{"compound": "P63/mmc InGaO3(11-20) on I-42m Cu2ZnGeSe4(101)", "method": "r²SCAN+rVV10 with HSE06 band edges", "valence offset (film less substrate) [eV]": -2.92, "conduction offset (film less substrate) [eV]": -0.42}
{"compound": "tetragonal zinc silicon arsenide (110) covered by tetragonal magnesium silicon arsenide (110)", "method": "r²SCAN+rVV10 with HSE06 band edges", "remark": "this method missed its lab check", "valence offset (film less substrate) [eV]": -0.41, "conduction offset (film less substrate) [eV]": -0.35}
{"compound": "orthorhombic barium iodide (100) covered by orthorhombic strontium bismuth tantalate (100)", "method": "r²SCAN+rVV10 with HSE06 band edges", "valence offset (film less substrate) [eV]": -1.84, "conduction offset (film less substrate) [eV]": -2.00}
{"compound": "F-43m AlAs(110) on Aem2 Bi2TeO5(100)", "method": "r²SCAN+rVV10 with HSE06 band edges", "valence offset (film less substrate) [eV]": 1.90, "conduction offset (film less substrate) [eV]": 0.79}